First-principles data

Crystal & Case & Theory & Remark & Arrhenius activation energy of the reaction from the adsorbed state at 400 °C [eV] & log10 of the surface reaction rate constant relative to the adsorbed state, k in s⁻¹, T = 400 °C & log10 of the back-reaction rate constant in s⁻¹ at 400 °C & log10 of the reactive sticking probability at 400 °C \\
\hline
amorphous Al2O3 with 7.2 OH per nm² & reaction O-[C6H12BO2]* + MoCl5 → O-MoCl4* + [C6H12BO2]Cl at a full inhibitor layer of pinacolborane (bound by HBpin + H* → BC6H12O2* + H2; 2.7 per nm²), less one molecule per cell,, 1.11 nm² cell, gas at 10 Pa & transition-state theory on HSE06-D3(BJ)//r2SCAN+rVV10 & not checked against measurements; an unconfirmed saddle; one patch of a glass that a learned potential made; the slab has a lower form; with estimated vibrations & 1.07 & 6.0 & 9.9 & -2.4 \\